First-principles data

clean (111) surface of copper, full inhibitor layer of pivalic acid (bound by tBuCOOH → C5H9O2* + ½ H2), 1.48 nm² supercell, coverage of 3.4 molecules/nm² | r2SCAN+rVV10 (remark: this method missed its lab check on layers' densities and losses) | mean ΔE_rxn per molecule -1.00 eV | energy change on re-adsorption of the most loosely bound inhibitor molecule -0.93 eV
Co solute at the bcc W Σ7 (321)[-111] STGB, W-site substitution, solute areal density 1.06 nm⁻² | PBEsol + Landauer transport (remark: the same calculation in r2SCAN missed its lab check on pure metals' clean boundaries; what a magnetic solute adds depends strongly on the functional; the functionals differ on the solute's moment; may not be converged; its magnetic state is unsure) | RA_↑ 2.31 fΩ m² | RA of the spin-down channel alone 2.31 fΩ m²
the gas-phase ion-pair formation e⁻ + MoOF3 → MoF3⁺ + O⁻ + e⁻ | ωB97M-V//ωB97X-D3(BJ) (remark: not checked against measurements) | thermochemical threshold at 0 K 13.87 eV
Al3Li (Pm-3m, #221), V_{Al} center | RPBE + defect scattering theory (remark: not checked against measurements) | Δρ0/c in the dilute limit 6.04 μΩ cm per at.%
Hf(MeCp)2Me(OMe) adsorbed on amorphous HfO2 with 6.7 OH per nm², adsorbed as the whole molecule, 0.42 per square nanometre | ωB97M-V//r2SCAN+rVV10 (remark: not checked against measurements; one small patch, and a learned potential made the glass) | electronic adsorption energy ΔE_ads, exothermic negative -1.64 eV
SiCH3* + H* → CH4* + Si* on Co(0001) | r2SCAN+rVV10//rev-vdW-DF2 (remark: not checked against measurements) | ΔrE for separately adsorbed species 0.96 eV
Ru(CH3C(CH)C(CH2)CH3)(CO)3(a) → Ru(CO)3(a) + CH3C(CH)C(CH2)CH3(a) on ruthenium (10-15) | RPBE//rev-vdW-DF2 (remark: this method puts whole depositions too far uphill) | ΔrE for separately adsorbed species 0.01 eV
2Si+1Al-backed N dangling-bond trap near Si3N4 on polar-face Al0.25Ga0.75N, 1.2 Å into the amorphous Si3N4 from interface 1, the metal face, (0001), of Al0.25Ga0.75N against Si3N4, total charge 0, reaction: N-H + H′2 → N-H′ + HH′ | HISS + transition-state theory with a kT/h prefactor (remark: one path at one site in one model; an end point may not be fully relaxed; more than one step, with one saddle converged; not checked against measurements) | log10 of the ZPE-corrected forward rate constant in s⁻¹ at 125 °C -2.1 | log10 of the ZPE-corrected forward rate constant in s⁻¹ at 400 °C 4.3
the gas-phase reaction ZnCl(hfac) → ZnCl + hfac, hfac: hexafluoroacetylacetonato | a collision-limit estimate on CCSD(T)//PBE0-D3(BJ) (remark: not checked against measurements) | log10 k∞ (s⁻¹), upper bound, 200 °C -27.9 | log10 k∞ (s⁻¹), upper bound, 300 °C -19.6 | log10 k∞ (s⁻¹), upper bound, 400 °C -13.7
gas-phase reaction ZrF(OH)3 → Zr(OH)3 + F | ωB97M(2)//PBE0-D3(BJ) (remark: not checked against measurements) | BDE at 298 K 641.5 kJ/mol
PH3 on a distorted clean cubic TaN(100) surface, adsorbed as the whole molecule, 0.65 per square nanometre | RPBE (remark: the thin slab distorts; the surface is metastable, as it has a lower form) | shortest P-Ta bond length between adsorbate and surface 2.63 Å
gaseous ZrFCl, name: chlorofluorozirconium | ωB97M-V//ωB97X-D3(BJ) (remark: not a one-electron transition, so may not be a spectrum's first strong band) | Zr 4d character of the orbital vacated on vertical ionization 89 % | contribution from outside the free atoms' occupied shells to the orbital emptied by vertical ionisation 8 % | rms radius of the orbital vacated by ionization without geometry relaxation 1.4 Å